First-principles data

crystal; system; theory; remark; result
clean (0001) surface of cobalt; "surface Co atom (bonded to 9 Co, and to Mo of the adsorbate; level with the adsorbate-free surface's top heavy atom; one of 2 alike) beside the adsorbed product of the step MoCl3* → MoCl2* + Cl* (earlier: MoCl5 dissociates at its bond to Cl, then the fragment gives Cl to the face), θ = 1.19 nm⁻²"; RPBE ΔSCF on r²SCAN+rVV10 geometries; "its lab check passed, but had no case like this; its calibration, in a metal, may not carry over; the product may have lower forms; about the mean of a spin-split line"; core-level Co 2p3/2 binding energy (from the Fermi level, calibrated to one measured line) 778.62 eV
(0001) surface of β-Si3N4 bearing 6.0 NH2 and 6.0 NH per square nanometer; "band of the bend of NH bonded to two B and Si (mixed with the bend of NH bonded to two Si; the lower in wavenumber of 2 such; one mode per cell) at the reacting site after the step N-H* + B2H6 → N-B2H5* + H2, slab model with a cell area of 1.5 nm²"; rev-vdW-DF2; "such values missed their lab check in r2SCAN+rVV10; the product may have lower forms"; harmonic wavenumber 1157 cm-1
amorphous In-Ga-Zn oxide (In:Ga:Zn = 1:3:6); "In atom (neighbours O at 2.10, 2.20, 2.25 and 2.27 Å; H at 1.78 Å; nearest metal Zn at 2.95 Å; 1.78 Å from the defect) at an O vacancy holding one H (charge -1; as H on metal; the missing O was bonded to 1 In, 1 Ga and 2 Zn; nearest metals Zn at 1.5 Å, Ga at 1.7 Å, Zn at 2.0 Å, In at 2.6 Å and Ga at 3.5 Å)"; HSE06 ΔSCF on r²SCAN geometries; "not checked against measurements; a learned potential made the glass; metals trap two of the electrons, and in HSE06 such forms are almost never as stable as charge +1; without the cell's charged background, about 0.2 eV higher per unit of positive charge"; core-level In 3d binding-energy shift (relative to its element's mean in the defect-free film) -0.18 eV
clean surface of amorphous HfO2; ligand transfer O* + BF3 → O-BF2* + F*, which hands F to a top Hf atom (originally bonded to 5 O), in-plane supercell area: 1.19 nm2; HSE06-D3(BJ)//r²SCAN+rVV10; "not checked against measurements; a ligand has nearly transferred in the adsorbed state; one patch of a glass that a learned potential made"; adsorption energy before reaction (negative if bound) -2.31 eV